formula; space group; system; functional; average lattice thermal conductivity at 300 K (BTE, r2SCAN) with the atomic mass of one element changed [W m⁻¹ K⁻¹]; largest eigenvalue of κ_lat (r2SCAN, phonon BTE, T = 300 K, one element's mass altered) [W m⁻¹ K⁻¹]; r2SCAN BTE phonon thermal conductivity κ_ph in the direction of poorest heat conduction at 300 K, with one element assigned a different mass [W m⁻¹ K⁻¹]; κ_L,max/κ_L,min at 300 K (r²SCAN, BTE, mass of one element modified); isotopically pure average lattice thermal conductivity at 300 K (r2SCAN, BTE, one element's mass changed) [W m⁻¹ K⁻¹]; average phonon linewidth-to-frequency ratio at 300 K from the r2SCAN Boltzmann transport equation with the mass of one element modified [%]
Li4TiSiO6; Cm; temperature: 300, mass of: Si, mass: 72.6; Boltzmann equation in r2SCAN, with Si's mass set to 72.6; 9.33; 11.50; 8.17; 1.41; 9.44; 1.7
monoclinic double perovskite Sr2HoSbO6; -; temperature: 300, mass of: Ho, mass: 45.0; Boltzmann equation in r2SCAN, with Ho's mass set to 45; 3.48; 3.73; 3.29; 1.13; 3.49; 2.5
chalcopyrite BeSiAs2; -; temperature: 300, mass of: Be, mass: 65.4; Boltzmann equation in r2SCAN, with Be's mass set to 65.4; 44.60; 45.30; 43.20; 1.05; 44.76; 0.3
SrRh2O4; Pmmn; temperature: 300, grain: 20, mass of: Sr, mass: 40.1; Boltzmann equation in r2SCAN, with Sr's mass set to 40.1; 26.25; 41.62; 8.37; 4.97; 26.35; 0.7